[r²SCAN+rVV10] trigonal NiCu2 (P-3m1, trigonal): cell volume per atom = 10.9 Å³ per atom
[r²SCAN+rVV10] triclinic Ag8Hg3Sn4WSe16 (P1, triclinic): cell volume per atom = 27.2 Å³ per atom
[r²SCAN+rVV10] tetragonal Pb5Bi3 (I4/mcm, tetragonal): cell volume per atom = 31.4 Å³ per atom
[r2SCAN] W5Pt3 (Cmmm): cell volume per atom = 15.4 Å³ per atom